First-principles data

## neutral complex [Cd(C$_2$H$_4$NO$_2$)(OH)(H$_2$O)$_3$] in water, octahedral, singlet, ligand bound by 1 amine N and 1 carboxyl O; ligand, in any protonation state: glycinate
B3LYP-D4/C-PCM with 12 explicit outer waters results
mean bond length from Cd to the ligand's amine N: 2.306 Å
mean bond length from Cd to the ligand's carboxyl O: 2.423 Å
mean bond length from Cd to hydroxide: 2.196 Å
mean bond length from Cd to water: 2.429 Å
number of hydrogen bonds donated to the outer waters: 9
number of hydrogen bonds accepted from the outer waters: 6